{"formula": "BaAg2Al", "sg": "P63/mmc", "xc": "r²SCAN", "(ρλ)_max (worst transport axis) [×10⁻¹⁶ Ω m²]": 62.1}